First-principles data

AlB2-type NbB2 [P6/mmm], averaged over orientations, single crystal with fully diffuse surfaces by PBEsol + a Boltzmann size-effect model (remark: not checked against measurements; its bulk resistivity comes from a calculation that missed its lab check) => 295 K resistivity of a square nanowire, 5 nm × 5 nm cross-section 20.2 uOhm cm, 295 K resistivity of a square nanowire, 10 nm × 10 nm cross-section 14.2 uOhm cm, 295 K resistivity of a square nanowire, 20 nm × 20 nm cross-section 11.1 uOhm cm, 295 K resistivity of a square nanowire, 50 nm × 50 nm cross-section 9.40 uOhm cm
bare TiN (100) substrate, Si atom (in Cl2HSi; bonded to H and 2 Cl, and to Ti of the surface) of reacted SiHCl3 (split into Cl2HSi (on Ti) and Cl (on Ti)), coverage 0.86 per nm² by PBEsol ΔSCF on r²SCAN+rVV10 geometries (remark: not checked against measurements; other products may be lower) => Si 2p3/2 core-level shift relative to Si bonded to H and 3 Cl in gas-phase SiHCl3, with the work function of the adsorbate-free surface added -5.34 eV
periclase (magnesium monoxide), As_Mg by r²SCAN with HSE06 band edges (remark: an unsure finite-size correction) => zero-phonon energy for electron capture at a centre of charge +3 3.75 eV, Franck-Condon shift d_FC for capture of an electron by a center of charge +3 2.05 eV, average phonon energy for electron capture in charge state +3 73 meV, lower-bound Huang-Rhys factor for capture of an electron by the defect with charge +3 28.2, classical barrier for nonradiative electron capture in the +3 charge state 0.35 eV, luminescence band width at room temperature for capture of an electron by the defect with charge +3 0.97 eV
electron-induced heterolytic cleavage CHBrI → CHBr⁺ + I⁻ in the gas phase by ωB97M-V//ωB97X-D3(BJ) (remark: not checked against measurements) => thermochemical reaction threshold ΔE(0 K) 8.36 eV
TaI_ads → Ta_ads + I_ads on TaSi2(10-12), Si-terminated by rev-vdW-DF2 (remark: the surface itself rearranges) => Ta-I separation at the saddle point for the dissociating bond 3.98 Å, imaginary frequency of the transition state (magnitude, rigid slab) 38 cm^-1, net Bader charge of the adsorbate at the transition state 0.05 e, ZPE correction to E_a,fwd -0.01 eV
N interstitial at the Σ5 (310)[001] symmetric tilt grain boundary in CsCl-type IrAl, one solute atom per 0.85 nm² by GGA-PBEsol (remark: not checked against measurements) => change in ideal work of separation per segregant atom, Rice-Wang thermodynamic model, segregant at its most favourable site on either fracture surface (negative if embrittling) -0.48 eV
(105) symmetric tilt grain boundary with tilt axis [010] in C11b WSi2 by r²SCAN => distance from the centre of the largest interstitial void to the nearest atomic nucleus 2.10 Å
pristine (-111) facet of monoclinic-phase ZrO2, ordered monolayer of the carboxylic acid C3H6O2 (R-COOH → RCOO* + H*, R = ethyl, H* on a surface anion) by BEEF-vdW on rev-vdW-DF2 geometries (remark: not checked against measurements; a small difference, which magnifies errors) => energy change per molecule added on taking the packing density from 2.25 to 4.51 per nm² (negative if energy is released) -1.1 eV
alpha-aluminum(III) oxide [No. 167], P_Al, charge -2 by r²SCAN => QTAIM charge of a single O atom 4.7 Å away from the defect centre -1.67 e
electron-induced heterolytic cleavage InBr2I → InBrI⁺ + Br⁻ in the gas phase by CCSD(T)//ωB97X-D3(BJ) (remark: not checked against measurements) => thermochemical reaction threshold ΔE(0 K) 7.45 eV
B-ditantalum pentoxide, Mo_Ta by HSE (remark: a charge may not be stable) => lowest stable defect charge state -3 e
layered hexagonal (held flat) ZnO, clamped to the wurtzite phase's (0001) plane at +3% biaxial strain by GGA-PBEsol (remark: not checked against measurements) => energy relative to the wurtzite film 117.4 meV per formula unit